Simulation summary

- In3Sb3SeS2Te6, atomically thin sheet: GGA-PBEsol mean NN distance 2.832 Å, thickness t measured between outermost atomic centres 6.914 Å, a-axis lattice constant 7.168 Å, mean nearest-neighbour (NN) distance of selenium for a coordination number of 3 2.811 Å, mean nearest-neighbour (NN) distance of sulfur for a coordination number of 3 2.684 Å
- VSSe (P63mc, hexagonal), atomically thin sheet, 2L: PBE+D3(BJ) mean NN distance 2.393 Å, thickness t measured between outermost atomic centres 9.122 Å, average interlayer distance d 6.028 Å
- LiCd, (111) thin film, thickness ≈ 8 Å, Zn substituted for the outermost Cd: GGA-PBEsol mean NN distance 2.708 Å
- MgSiP2 (Pna21), (010) surface, 12.1 Å film: GGA-PBEsol mean NN distance 2.285 Å, slab thickness between the outermost nuclei 10.89 Å, minimum interatomic distance 2.119 Å
- TiCoSi (001) (Pnma, orthorhombic), film 3.4 angstroms in thickness: GGA-PBE mean NN distance 2.344 Å, slab thickness between the outermost nuclei 2.030 Å, minimum interatomic distance 2.228 Å
- L11 CoPt (11-20), film 8.0 angstroms in thickness: GGA-PBEsol mean NN distance 2.503 Å, slab thickness between the outermost nuclei 6.623 Å, minimum interatomic distance 2.414 Å
- CrNbSe3S, atomically thin sheet: GGA-PBEsol mean NN distance 2.421 Å, thickness t measured between outermost atomic centres 3.300 Å, a-axis lattice constant 3.379 Å, unit-cell parameter b 5.736 Å, mean nearest-neighbour (NN) distance of selenium for a coordination number of 3 2.535 Å, mean nearest-neighbour (NN) distance of sulfur for a coordination number of 3 2.363 Å
- WP, (100) film, about 9 Å thick, with Sb for the outermost P: GGA-PBE mean NN distance 2.530 Å, thickness t measured between outermost atomic centres 9.028 Å, distance from a substituted site to the nearest host atom in the film 2.923 Å
- Pb3S2Se (010) (Immm, orthorhombic), film 6.0 angstroms in thickness: GGA-PBEsol mean NN distance 2.709 Å, slab thickness between the outermost nuclei 3.026 Å, minimum interatomic distance 2.667 Å
- HfSnTeSSe2, sheet: GGA-PBE mean NN distance 2.663 Å, thickness t measured between outermost atomic centres 3.545 Å, a-axis lattice constant 7.661 Å, unit-cell parameter b 7.680 Å, mean nearest-neighbour (NN) distance of sulfur for a coordination number of 3 2.598 Å, mean nearest-neighbour (NN) distance of tellurium for a coordination number of 3 2.973 Å
- rocksalt SnSe (001), film 15.1 angstroms in thickness: GGA-PBE mean NN distance 2.878 Å, slab thickness between the outermost nuclei 11.96 Å, minimum interatomic distance 2.829 Å
- In2SeS (P63mc, hexagonal), atomically thin sheet, 1 ML: PBE+D3(BJ) mean NN distance 2.594 Å, thickness t measured between outermost atomic centres 5.284 Å, a-axis lattice constant 3.936 Å